Simulation summary

rev-vdW-DF2 gives bilayer GaS (parallel, AbbA BccB → AbbA CaaC sliding) (biaxial strain of -4%, stacking sequence read from the bottom up, capital letters denote anions) (remark: not checked against measurements) an energy of a shear domain wall (Frenkel-Kontorova model) of 0.670 eV/nm, an energy of a tensile domain wall (Frenkel-Kontorova model) of 1.124 eV/nm and a width of a tensile domain wall (Frenkel-Kontorova model) of 8.15 nm.

rev-vdW-DF2 gives a WSSe/WSSe bilayer whose lower layer has its S side up and upper layer its S side down (Se-W-S then S-W-Se from the bottom), sliding from AbA BcB to AbA CaC (biaxial strain of -2%, stacking sequence read from the bottom up, capital letters denote anions) (remark: not checked against measurements; sensitive to the choice of valence shells) an energy of a shear domain wall (Frenkel-Kontorova model) of 1.047 eV/nm, an energy of a tensile domain wall (Frenkel-Kontorova model) of 1.642 eV/nm and a width of a tensile domain wall (Frenkel-Kontorova model) of 6.83 nm.